Computed values

| Formula | Symmetry | System | Method | Remark | Defect formation enthalpy ΔHf [eV] |
|---|---|---|---|---|---|
| hexagonal Y₈CoIn₃ | P6₃mc | neutral yttrium-site vacancy (site 2 of 4), 24-atom supercell, elemental reference states | DFT-LDA | doubtful: it includes the strain energy of another functional's geometry | 2.52 |
| orthorhombic Sc₄As₃S | Cmmm | neutral native arsenic interstitial, 32-atom supercell, elemental reference states | r2SCAN+SOC | doubtful: it includes the strain energy of another functional's geometry | 3.97 |
| monoclinic Mo₁₀Si₅P | C2 | neutral silicon-site vacancy (next to 8 Mo and 2 P), 32-atom supercell, elemental reference states | r²SCAN | - | 1.33 |
| rhombohedral Zr₄InTe₈ | R-3m | neutral nitrogen in an interstitial position, 26-atom supercell, elemental reference states | PET-OMAD-S (machine-learned potential) | - | -0.14 |
| monoclinic Ge₂C | P2₁ | neutral germanium-site vacancy (next to 2 C), 24-atom cell, Ge-rich growth conditions | r²SCAN | - | 1.53 |
| tetragonal MgHfPt₁₄ | P4/mmm | neutral platinum-site vacancy (site 1 of 5), 32-atom supercell, elemental reference states | MACE-MPA-0 (machine-learned potential) | - | 0.70 |
| cubic Ti₂FeIr | Fm-3m | neutral titanium antisite on the iron site, 32-atom supercell, elemental reference states | r²SCAN | - | 0.56 |
| rhombohedral ScMo₂Fe₉ | R-3m | neutral scandium antisite on the molybdenum site, 36-atom supercell, elemental reference states | GGA-PBEsol | - | -0.63 |
| Sc8Se3S4 | C2/m | neutral Se interstitial, 30-atom cell, from the pure elements | GGA-PBEsol | - | -3.41 |
| WSe6ICl6 | P-1 | neutral Se vacancy (site 3 of 3), 28-atom cell, from the pure elements | rVV10 | - | 0.40 |
| rhombohedral ordered Sn₀.₆Ge₀.₁Si₀.₃ | R3m | neutral tin-site vacancy (site 1 of 6), 30-atom supercell, elemental reference states | HSE | doubtful: it includes the strain energy of another functional's geometry | 3.17 |
| trigonal Sn₆Ge₅Si | P3m1 | neutral tin-site vacancy (site 6 of 6), 36-atom supercell, elemental reference states | PET-MAD-S 1.6 (machine-learned potential) | - | 1.08 |
| Ta2RuCoSi2 | R-3m | neutral H interstitial, 24-atom cell, from the pure elements | MS0 | doubtful: it includes the strain energy of another functional's geometry | -0.06 |
| triclinic Pb₇SeTe₆ | P-1 | neutral selenium antisite on the tellurium site (site 2 of 3), 28-atom supercell, elemental reference states | HSE | doubtful: it includes the strain energy of another functional's geometry | -0.16 |
| tetragonal Cd₂HgSTe₂ | I-4m2 | neutral cadmium antisite on the tellurium site, 30-atom supercell, elemental reference states | TM | doubtful: it includes the strain energy of another functional's geometry | 2.10 |
| monoclinic CuHgInTe₃ | Cm | neutral copper antisite on the tellurium site (next to 1 Cu, 1 Hg and 2 In), 36-atom supercell, elemental reference states | PET-OMAD-S (machine-learned potential) | - | 2.57 |
| rhombohedral Li₄RuH₆ | R-3c | neutral oxygen in an interstitial position, 44-atom supercell, elemental reference states | r2SCAN+rVV10 | doubtful: it includes the strain energy of another functional's geometry | -2.60 |
| tetragonal ordered Sn₀.₀₆₂₅Ge₀.₀₆₂₅Si₀.₈₇₅ | I-4m2 | neutral silicon-site vacancy (next to 1 Ge and 3 Si), 32-atom supercell, elemental reference states | MACE-MPA-0 (machine-learned potential) | - | 2.43 |
| monoclinic Zr₃Pd₂Zn₇ | C2/m | neutral zirconium-site vacancy (20-fold site), 36-atom supercell, elemental reference states | r²SCAN | - | 3.64 |
| hexagonal LaPd₄B | P6/mmm | neutral palladium-site vacancy (6-fold site), 36-atom supercell, elemental reference states | PET-MAD-S 1.6 (machine-learned potential) | - | 1.49 |
| Y5Sc3Sb8 | R-3m | neutral Sb vacancy (next to 2 Sc and 4 Y), 32-atom cell, from the pure elements | r2SCAN+D3(BJ)+SOC | doubtful: it includes the strain energy of another functional's geometry | 3.60 |
| Pt9Zn2Sn | P4/mmm | neutral Zn vacancy, 24-atom cell, from the pure elements | r²SCAN | - | 2.27 |
| tetragonal K₂AgCuF₆ | I4/mmm | neutral potassium-site vacancy, 30-atom supercell, elemental reference states | r2SCAN+D3(BJ) | - | 5.15 |
| tetragonal ordered In₀.₄Al₀.₆Sb | I-4m2 | neutral indium-site vacancy, 30-atom supercell, elemental reference states | GGA-PBEsol | - | 2.45 |
| tetragonal V₂NiAu | P4/mmm | neutral vanadium-site vacancy, 32-atom supercell, elemental reference states | PET-OMat-S (machine-learned potential) | - | 1.55 |
| Na2LiCoH6 | P-3m1 | neutral O interstitial, 60-atom cell, from the pure elements | r2SCAN+rVV10 | - | -2.79 |
| trigonal AgZnIn | P3m1 | neutral indium-site vacancy, 27-atom supercell, elemental reference states | r²SCAN | - | 0.29 |
| YScRhPt | P4mm | neutral Rh vacancy, 32-atom cell, from the pure elements | BEEF-vdW | doubtful: it includes the strain energy of another functional's geometry | 1.92 |
| Sr2Au4Ge3As | P-4m2 | neutral Au vacancy (site 1 of 3), 30-atom cell, from the pure elements | GGA-PBEsol | - | 1.10 |
| tetragonal Ti₂MoBi | P4/mmm | neutral molybdenum antisite on the titanium site, 32-atom supercell, elemental reference states | r²SCAN | - | 1.35 |
| NbSiSe | P4/nmm | neutral Se vacancy, 48-atom cell, from the pure elements | r2SCAN+SOC | doubtful: it includes the strain energy of another functional's geometry | 2.87 |
| trigonal Sr₃Ta₂TiO₉ | P-3m1 | neutral oxygen-site vacancy (next to 1 Ta and 1 Ti), 30-atom supercell, elemental reference states | r²SCAN | - | 6.90 |